{"compound": "YMgAg2", "space_group": "P63/mmc", "method": "r²SCAN", "elastic constant C11 [GPa]": 102, "elastic constant C12 [GPa]": 57.9, "elastic constant C13 [GPa]": 51.3, "elastic constant C33 [GPa]": 119, "elastic constant C44 [GPa]": 25.2}
{"compound": "emplectite (CuBiS2)", "method": "r2SCAN+rVV10", "elastic constant C11 [GPa]": 103, "elastic constant C12 [GPa]": 32.3, "elastic constant C13 [GPa]": 41.0, "elastic constant C22 [GPa]": 106, "elastic constant C23 [GPa]": 51.9, "elastic constant C33 [GPa]": 89.4}
{"compound": "Mg3V2O8", "space_group": "Cmce", "method": "r²SCAN", "elastic constant C11 [GPa]": 205, "elastic constant C12 [GPa]": 66.2, "elastic constant C13 [GPa]": 71.3, "elastic constant C22 [GPa]": 234, "elastic constant C23 [GPa]": 80.7, "elastic constant C33 [GPa]": 212}
{"compound": "Cs2Mn(SeO4)2·6H2O Tutton's salt", "method": "r2SCAN+U", "elastic constant C44 [GPa]": 7.9, "elastic constant C55 [GPa]": 11.5, "elastic constant C66 [GPa]": 4.4, "elastic constant C15 [GPa]": -5.6, "elastic constant C25 [GPa]": 0.4, "elastic constant C35 [GPa]": -3.7}
{"compound": "LaMg2TaN4", "space_group": "Pmn21", "method": "r²SCAN", "elastic constant C11 [GPa]": 200, "elastic constant C12 [GPa]": 110, "elastic constant C13 [GPa]": 108, "elastic constant C22 [GPa]": 133, "elastic constant C23 [GPa]": 73.6, "elastic constant C33 [GPa]": 170}
{"compound": "La5NS4", "space_group": "No. 166", "method": "r²SCAN", "elastic constant C11 [GPa]": 141, "elastic constant C12 [GPa]": 57.8, "elastic constant C13 [GPa]": 71.6, "elastic constant C33 [GPa]": 134, "elastic constant C44 [GPa]": 66.8, "elastic constant C14 [GPa]": 20.9}
{"compound": "ZnRuTi2", "space_group": "No. 123", "method": "r²SCAN", "elastic constant C11 [GPa]": 308, "elastic constant C12 [GPa]": 102, "elastic constant C13 [GPa]": 124, "elastic constant C33 [GPa]": 211, "elastic constant C44 [GPa]": 89.8, "elastic constant C66 [GPa]": 102}
{"compound": "YbRu3B2", "space_group": "P6/mmm", "method": "r²SCAN", "elastic constant C11 [GPa]": 336, "elastic constant C12 [GPa]": 195, "elastic constant C13 [GPa]": 147, "elastic constant C33 [GPa]": 408, "elastic constant C44 [GPa]": 125}
{"compound": "FeMn2CaSr3O10", "space_group": "No. 107", "method": "r2SCAN+U", "elastic constant C11 [GPa]": 294, "elastic constant C12 [GPa]": 75.7, "elastic constant C13 [GPa]": 99.5, "elastic constant C33 [GPa]": 259, "elastic constant C44 [GPa]": 91.7, "elastic constant C66 [GPa]": 109}
{"compound": "CaPd2Cu3", "space_group": "P6/mmm", "method": "r²SCAN", "elastic constant C11 [GPa]": 167, "elastic constant C12 [GPa]": 79.7, "elastic constant C13 [GPa]": 81.5, "elastic constant C33 [GPa]": 234, "elastic constant C44 [GPa]": 50.7}
{"compound": "Pd3Cs2Se4", "space_group": "No. 69", "method": "r2SCAN+rVV10", "elastic constant C11 [GPa]": 57.3, "elastic constant C12 [GPa]": 25.8, "elastic constant C13 [GPa]": 12.8, "elastic constant C22 [GPa]": 61.4, "elastic constant C23 [GPa]": 16.7, "elastic constant C33 [GPa]": 26.6}
{"compound": "Pd2PtSe6", "space_group": "C2/m", "method": "r2SCAN+rVV10", "elastic constant C46 [GPa]": 5.0}
{"compound": "ZnAu2Sc3", "space_group": "No. 164", "method": "r²SCAN", "elastic constant C11 [GPa]": 170, "elastic constant C12 [GPa]": 79.8, "elastic constant C13 [GPa]": 65.3, "elastic constant C33 [GPa]": 169, "elastic constant C44 [GPa]": 38.2, "elastic constant C14 [GPa]": -14.7}
{"compound": "VNdGe3", "space_group": "No. 194", "method": "r²SCAN", "elastic constant C11 [GPa]": 199, "elastic constant C12 [GPa]": 67.9, "elastic constant C13 [GPa]": 44.2, "elastic constant C33 [GPa]": 150, "elastic constant C44 [GPa]": 64.6}
{"compound": "CoY3O6", "space_group": "No. 36", "method": "r2SCAN+U", "elastic constant C11 [GPa]": 249, "elastic constant C12 [GPa]": 74.4, "elastic constant C13 [GPa]": 91.0, "elastic constant C22 [GPa]": 233, "elastic constant C23 [GPa]": 84.7, "elastic constant C33 [GPa]": 312}
{"compound": "Mn6WTi5", "space_group": "No. 65", "method": "r²SCAN", "elastic constant C44 [GPa]": 44.7, "elastic constant C55 [GPa]": 42.6, "elastic constant C66 [GPa]": 99.7}
{"compound": "Rh2Ca2Sr3", "space_group": "No. 12", "method": "r²SCAN", "elastic constant C44 [GPa]": 16.9, "elastic constant C55 [GPa]": 11.1, "elastic constant C66 [GPa]": 13.6, "elastic constant C15 [GPa]": -4.4, "elastic constant C25 [GPa]": -3.4, "elastic constant C35 [GPa]": 2.4}
{"compound": "Al4Ga2Sc3", "space_group": "No. 12", "method": "r²SCAN", "elastic constant C46 [GPa]": 6.3}
{"compound": "MoTiP2", "space_group": "No. 164", "method": "r²SCAN", "elastic constant C11 [GPa]": 265, "elastic constant C12 [GPa]": 80.1, "elastic constant C13 [GPa]": 153, "elastic constant C33 [GPa]": 365, "elastic constant C44 [GPa]": 202, "elastic constant C14 [GPa]": 0.5}
{"compound": "SbSiSe3", "space_group": "R-3", "method": "r2SCAN+rVV10", "elastic constant C15 [GPa]": 5.2}
{"compound": "Zr2NiAl8", "space_group": "P4/mmm", "method": "r²SCAN", "elastic constant C11 [GPa]": 225, "elastic constant C12 [GPa]": 47.5, "elastic constant C13 [GPa]": 69.8, "elastic constant C33 [GPa]": 207, "elastic constant C44 [GPa]": 69.9, "elastic constant C66 [GPa]": 78.9}
{"compound": "TaAlGe", "space_group": "F222", "method": "r²SCAN", "elastic constant C44 [GPa]": 60.3, "elastic constant C55 [GPa]": 49.2, "elastic constant C66 [GPa]": 107}
{"compound": "SnCo4Sb12", "space_group": "No. 204", "method": "r²SCAN", "elastic constant C11 [GPa]": 190, "elastic constant C12 [GPa]": 41.6, "elastic constant C44 [GPa]": 42.9}
{"compound": "Al13V", "space_group": "No. 12", "method": "r²SCAN", "elastic constant C11 [GPa]": 207, "elastic constant C12 [GPa]": 55.1, "elastic constant C13 [GPa]": 67.9, "elastic constant C22 [GPa]": 124, "elastic constant C23 [GPa]": 85.9, "elastic constant C33 [GPa]": 122}
{"compound": "ZnMnSb", "space_group": "No. 11", "method": "r²SCAN", "elastic constant C44 [GPa]": 39.8, "elastic constant C55 [GPa]": 45.6, "elastic constant C66 [GPa]": 26.9, "elastic constant C15 [GPa]": 5.5, "elastic constant C25 [GPa]": -1.4, "elastic constant C35 [GPa]": 4.0}
{"compound": "RbBrF2", "space_group": "No. 166", "method": "r²SCAN", "remark": "elastically unstable", "elastic constant C11 [GPa]": 23.6, "elastic constant C12 [GPa]": 12.9, "elastic constant C13 [GPa]": 13.7, "elastic constant C33 [GPa]": 19.8, "elastic constant C44 [GPa]": -1.1, "elastic constant C14 [GPa]": 0.3}
{"compound": "TiVGa2", "space_group": "P4/mmm", "method": "r²SCAN", "elastic constant C11 [GPa]": 172, "elastic constant C12 [GPa]": 103, "elastic constant C13 [GPa]": 85.3, "elastic constant C33 [GPa]": 208, "elastic constant C44 [GPa]": 119, "elastic constant C66 [GPa]": 101}
{"compound": "calcium chromite (CaCr2O4)", "space_group": "No. 62", "method": "r2SCAN+U", "elastic constant C44 [GPa]": 127, "elastic constant C55 [GPa]": 101, "elastic constant C66 [GPa]": 101}
{"compound": "tantalum dioxide (TaO2)", "space_group": "No. 61", "method": "r²SCAN", "elastic constant C11 [GPa]": 285, "elastic constant C12 [GPa]": 178, "elastic constant C13 [GPa]": 132, "elastic constant C22 [GPa]": 309, "elastic constant C23 [GPa]": 197, "elastic constant C33 [GPa]": 376}
{"compound": "W2TiAlO8", "space_group": "No. 2", "method": "r2SCAN+U", "elastic constant C24 [GPa]": -4.4, "elastic constant C25 [GPa]": -30.1, "elastic constant C26 [GPa]": -6.8, "elastic constant C34 [GPa]": -5.5, "elastic constant C35 [GPa]": -26.7, "elastic constant C36 [GPa]": -0.8}
{"compound": "RhLaGeF", "space_group": "No. 129", "method": "r²SCAN", "elastic constant C11 [GPa]": 195, "elastic constant C12 [GPa]": 79.7, "elastic constant C13 [GPa]": 84.5, "elastic constant C33 [GPa]": 132, "elastic constant C44 [GPa]": 65.3, "elastic constant C66 [GPa]": 75.7}
{"compound": "Au8In3Sn", "space_group": "Cm", "method": "r²SCAN", "elastic constant C44 [GPa]": 18.3, "elastic constant C55 [GPa]": 10.0, "elastic constant C66 [GPa]": 18.8, "elastic constant C15 [GPa]": -9.2, "elastic constant C25 [GPa]": 2.2, "elastic constant C35 [GPa]": 5.2}